{"formula": "SrGe₂As₂", "case": "neutral germanium vacancy in a sheet, supercell of 35 atoms", "xc": "DFT (r2SCAN)", "thickness t measured between outermost atomic centres [Å]": 6.667, "mean outward relaxation of the nearest neighbours around the defect [Å]": 0.052, "greatest distance moved by any host atom [Å]": 0.162}
{"formula": "Co2Ni3Cu", "sg": "P-3m1", "case": "(0001) surface, 18.2 Å film", "xc": "DFT (r2SCAN)", "mean nearest-neighbour distance [Å]": 2.450, "film thickness t from the outermost nuclear positions [Å]": 16.40, "smallest interatomic separation [Å]": 2.431}
{"formula": "TaTiNb₄Ge₄", "sg": "P4/m, #83", "xc": "r2SCAN+rVV10", "near-Fermi-level density of states (DOS, window half-width ≈ 0.4 eV) [states/eV per atom]": 0.474}
{"formula": "Mg₄Pd₃In", "sg": "P4/mmm, #123", "case": "aluminum incorporated on the magnesium sublattice, sublattice concentration 1/16", "xc": "TM", "near-Fermi-level density of states (DOS, window half-width ≈ 0.4 eV) [states/eV per atom]": 0.343}
{"formula": "VRu2Ga", "sg": "P42/mmc", "xc": "MS2", "calculated energy band gap [eV]": 0.00}
{"formula": "Sc₃ZrGa₁₂", "sg": "P4/mmm, #123", "case": "neutral gallium vacancy (site 3 of 5), vs. pure elements, 32 atoms/cell", "xc": "DFT (PBEsol)", "defect formation energy [eV]": 0.86}
{"formula": "Zr₅Fe₄Rh(110) slab", "sg": "P4/mmm, #123", "case": "t_film = 4.5 Å", "xc": "hybrid DFT (HSE06)", "WF [eV]": 3.88}
{"formula": "alpha-tin(II) oxide", "sg": "P4/nmm, #129", "xc": "r2SCAN+D3(BJ)", "E_form [eV atom⁻¹]": -1.43, "experiment": "formation enthalpy -280.7 kJ/mol (298 K)"}